Task: estimate the LDA result for a (110) slab of Zr<sub>4</sub>CrZn<sub>3</sub> in P4/mmm (6.9 Å film).
Answer: density of states within about 0.2 eV of the Fermi level 1.040 states/eV per atom, spin polarisation near the Fermi level -7.17 % and largest spin moment on one atom 1.415 μB